{"compound": "CoNi5", "space_group": "C2/m", "system": "+1% biaxial strain in the (001) plane", "method": "MEAM (force field)", "energy relative to the unstrained structure [meV/atom]": 2.658, "direction-averaged in-plane stress σip (positive for tension) [GPa]": 3.770}
{"compound": "Al4As5BiIn2", "space_group": "No. 156", "system": "ε_biax = -1.5% in the (0001) plane", "method": "AM05", "energy relative to the unstrained structure [meV/atom]": 4.852, "direction-averaged in-plane stress σip (positive for tension) [GPa]": -2.003}
{"compound": "GeHf5Sn2Zr", "space_group": "No. 38", "system": "+2.4% strain along [010], no Poisson relaxation", "method": "r2SCAN meta-GGA", "remark": "doubtful", "energy relative to the unstrained structure [meV/atom]": 8.097}
{"compound": "CN4NbZr4", "space_group": "No. 160", "system": "ε_biax = +3.6% in the (0001) plane", "method": "PET-MAD-S 1.6 (machine-learned potential)", "energy relative to the unstrained structure [meV/atom]": 38.66, "direction-averaged in-plane stress σip (positive for tension) [GPa]": 14.35}
{"compound": "ordered RbMg0.5Cd0.5F3", "space_group": "No. 225", "system": "ε_biax = -1% in the (001) plane", "method": "DFT (PBEsol)", "energy relative to the unstrained structure [meV/atom]": 1.375, "direction-averaged in-plane stress σip (positive for tension) [GPa]": -1.442}
{"compound": "BaCu2P2", "space_group": "No. 129", "system": "ε_biax = -1.5% in the (001) plane", "method": "DFT (PBEsol)", "remark": "doubtful", "energy relative to the unstrained structure [meV/atom]": 3.743}
{"compound": "MgSiO3 (magnesium metasilicate)", "space_group": "No. 61", "system": "+1.5% shear, axes [010] and [001]", "method": "rigid-ion Morse (force field)", "energy relative to the unstrained structure [meV/atom]": 0.405, "shear stress τ [GPa]": 0.802}
{"compound": "Sr2NiAuAl4", "space_group": "Amm2", "system": "-1% biaxial strain in the (001) plane", "method": "DFT (PBEsol)", "remark": "doubtful", "energy relative to the unstrained structure [meV/atom]": 1.916}
{"compound": "N-Nb2O5", "space_group": "C2/m", "system": "-2.4% biaxial strain in the (001) plane", "method": "r²SCAN+D3(BJ)-ATM", "energy relative to the unstrained structure [meV/atom]": 19.82, "direction-averaged in-plane stress σip (positive for tension) [GPa]": -9.278}
{"compound": "AsIn3S3", "space_group": "No. 8", "system": "ε_biax = -2.25% in the (010) plane", "method": "MACE-MPA-0 (machine-learned potential)", "energy relative to the unstrained structure [meV/atom]": 5.500, "direction-averaged in-plane stress σip (positive for tension) [GPa]": -1.385}
{"compound": "zinc blende mercuric sulfide", "system": "ε_biax = +1.5% in the (001) plane", "method": "r2SCAN meta-GGA", "energy relative to the unstrained structure [meV/atom]": 1.269, "direction-averaged in-plane stress σip (positive for tension) [GPa]": 0.546}
{"compound": "MoPd4", "space_group": "No. 87", "system": "biaxially strained by +3% in the (001) plane, cell otherwise fixed", "method": "MACE-MPA-0 (machine-learned potential)", "energy relative to the unstrained structure [meV/atom]": 31.13, "direction-averaged in-plane stress σip (positive for tension) [GPa]": 9.972}
{"compound": "paraguanajuatite (bismuth triselenide)", "system": "+3% strain along [1-100], no Poisson relaxation", "method": "GFN1-xTB (tight binding)", "energy relative to the unstrained structure [meV/atom]": 5.474, "uniaxial stress (+ tensile, − compressive) [GPa]": 2.214}
{"compound": "β-lead monoxide", "system": "ε_biax = +3.6% in the (100) plane", "method": "r²SCAN+rVV10", "remark": "doubtful: two programs disagree under rev-vdW-DF2", "energy relative to the unstrained structure [meV/atom]": 13.63}
{"compound": "As2BiInSe2Te4", "space_group": "No. 6", "system": "biaxially strained by +3% in the (001) plane, cell otherwise fixed", "method": "rev-vdW-DF2", "energy relative to the unstrained structure [meV/atom]": 14.32, "direction-averaged in-plane stress σip (positive for tension) [GPa]": 2.469}
{"compound": "Pb2SeS", "space_group": "P4/mmm", "system": "+0.75% biaxial strain in the (001) plane", "method": "TPSS", "energy relative to the unstrained structure [meV/atom]": 1.370, "direction-averaged in-plane stress σip (positive for tension) [GPa]": 1.027}
{"compound": "thoreaulite (O6SnTa2)", "system": "-1% [010] uniaxial strain", "method": "DFT (PBEsol)", "energy relative to the unstrained structure [meV/atom]": 0.555, "uniaxial stress (+ tensile, − compressive) [GPa]": -1.340}
{"compound": "P (phosphorus)", "space_group": "No. 166", "system": "+2.4% strain along [0001], no Poisson relaxation", "method": "vdW-DF2", "energy relative to the unstrained structure [meV/atom]": 0.762, "uniaxial stress (+ tensile, − compressive) [GPa]": 0.365}
{"compound": "MgPb4S5", "space_group": "R-3m", "system": "-1.5% uniaxial strain along [11-20]", "method": "PET-MAD-S 1.6 (machine-learned potential)", "energy relative to the unstrained structure [meV/atom]": 0.983, "uniaxial stress (+ tensile, − compressive) [GPa]": -0.859}
{"compound": "PbGe3Si14C2", "space_group": "Pm", "system": "-2% biaxial strain in the (100) plane", "method": "PET-MAD-S 1.6 (machine-learned potential)", "energy relative to the unstrained structure [meV/atom]": 8.915, "direction-averaged in-plane stress σip (positive for tension) [GPa]": -3.838}
{"compound": "AuSnSb", "space_group": "P213", "system": "+3% biaxial strain in the (001) plane", "method": "PET-MAD-S 1.6 (machine-learned potential)", "energy relative to the unstrained structure [meV/atom]": 14.35, "direction-averaged in-plane stress σip (positive for tension) [GPa]": 2.808}
{"compound": "ordered Cs0.5Rb0.5VN2", "space_group": "No. 216", "system": "biaxially strained by -3.6% in the (001) plane, cell otherwise fixed", "method": "PET-OMat-S (machine-learned potential)", "energy relative to the unstrained structure [meV/atom]": 35.92, "direction-averaged in-plane stress σip (positive for tension) [GPa]": -9.335}
{"compound": "ordered ZrMo1.5W0.5O8", "space_group": "No. 1", "system": "biaxially strained by +1% in the (001) plane, cell otherwise fixed", "method": "PET-OMAD-S (machine-learned potential)", "energy relative to the unstrained structure [meV/atom]": 1.938, "direction-averaged in-plane stress σip (positive for tension) [GPa]": 2.333}
{"compound": "ScPt5In2", "space_group": "I4/mmm", "system": "+1.5% biaxial strain in the (001) plane", "method": "PET-OMAD-S (machine-learned potential)", "energy relative to the unstrained structure [meV/atom]": 4.100, "direction-averaged in-plane stress σip (positive for tension) [GPa]": 2.537}